First-principles data

At the DFT (r2SCAN) level, the Ba-Au-Ga-Sn compound Ba₂Au₃Ga₄Sn [P-4m2] (remark: metallic, and in good metals electrons carry most of the heat) shows a B/G ratio of 2.62, a speed of sound (longitudinal) of 3.31 km/s, a shear wave velocity of 1.67 km/s, an average acoustic velocity of 1.87 km/s, a θD of 194 K and a minimal lattice thermal conductivity (k_min) of 0.45 W/(m·K).
According to DFT (r2SCAN), the thallium iron sulfide Tl₂Fe₃S₄ [Ibam] has a B/G ratio of 2.36, a speed of sound (longitudinal) of 3.30 km/s, a shear wave velocity of 1.72 km/s, an average acoustic velocity of 1.92 km/s, a θD of 205 K and a minimal lattice thermal conductivity (k_min) of 0.48 W/(m·K).
According to DFT (r2SCAN), ZrTi2Pd4As4 [Pm] (remark: metallic, and in good metals electrons carry most of the heat) has a B/G ratio of 2.64, a speed of sound (longitudinal) of 5.07 km/s, a shear wave velocity of 2.54 km/s, an average acoustic velocity of 2.85 km/s, a θD of 328 K and a minimal lattice thermal conductivity (k_min) of 0.84 W/(m·K).
According to r2SCAN+rVV10, the copper chromium oxide CuCrO₄ [Imma] has a B/G ratio of 2.24, a speed of sound (longitudinal) of 5.05 km/s, a shear wave velocity of 2.67 km/s, an average acoustic velocity of 2.98 km/s, a θD of 393 K and a minimal lattice thermal conductivity (k_min) of 1.1 W/(m·K).
According to DFT (r2SCAN), the La-Ru-Rh-Au compound La₆Ru₂RhAu [R3] (remark: metallic, and in good metals electrons carry most of the heat) has a B/G ratio of 2.65, a speed of sound (longitudinal) of 2.77 km/s, a shear wave velocity of 1.39 km/s, an average acoustic velocity of 1.55 km/s, a θD of 149 K and a minimal lattice thermal conductivity (k_min) of 0.32 W/(m·K).
At the DFT (r2SCAN) level, Sr₁₁(CN₂)₂N₆ [P4₂/mnm] shows a B/G ratio of 2.55, a speed of sound (longitudinal) of 4.72 km/s, a shear wave velocity of 2.40 km/s, an average acoustic velocity of 2.69 km/s, a θD of 295 K and a minimal lattice thermal conductivity (k_min) of 0.72 W/(m·K).
At the DFT (r2SCAN) level, Ti6Co2Ni [Fmmm] (remark: metallic, and in good metals electrons carry most of the heat) shows a B/G ratio of 1.91, a speed of sound (longitudinal) of 6.39 km/s, a shear wave velocity of 3.55 km/s, an average acoustic velocity of 3.95 km/s, a θD of 483 K and a minimal lattice thermal conductivity (k_min) of 1.3 W/(m·K).
According to r2SCAN+rVV10, C₆H₈Cl₄N₄Pd [P2₁/c] has a B/G ratio of 2.48, a speed of sound (longitudinal) of 4.02 km/s, a shear wave velocity of 2.06 km/s, an average acoustic velocity of 2.31 km/s, a θD of 301 K and a minimal lattice thermal conductivity (k_min) of 0.87 W/(m·K).
At the r2SCAN+rVV10 level, C₁₂H₁₂BIN₈Pb [P-1] shows a B/G ratio of 2.41, a speed of sound (longitudinal) of 2.84 km/s, a shear wave velocity of 1.47 km/s, an average acoustic velocity of 1.64 km/s, a θD of 215 K and a minimal lattice thermal conductivity (k_min) of 0.62 W/(m·K).
At the DFT (r2SCAN) level, 3R-LiTiS₂ shows a B/G ratio of 1.44, a speed of sound (longitudinal) of 6.48 km/s, a shear wave velocity of 3.89 km/s, an average acoustic velocity of 4.31 km/s, a θD of 506 K and a minimal lattice thermal conductivity (k_min) of 1.2 W/(m·K).
At the r2SCAN+rVV10 level, the strontium tin telluride SrSn₄Te₅ [Immm] shows a B/G ratio of 1.84, a speed of sound (longitudinal) of 3.55 km/s, a shear wave velocity of 1.99 km/s, an average acoustic velocity of 2.21 km/s, a θD of 206 K and a minimal lattice thermal conductivity (k_min) of 0.41 W/(m·K).
At the DFT (r2SCAN) level, the cesium hafnium molybdenum oxide Cs₈HfMo₆O₂₄ [C2/m] shows a B/G ratio of 2.60, a speed of sound (longitudinal) of 2.85 km/s, a shear wave velocity of 1.44 km/s, an average acoustic velocity of 1.61 km/s, a θD of 175 K and a minimal lattice thermal conductivity (k_min) of 0.43 W/(m·K).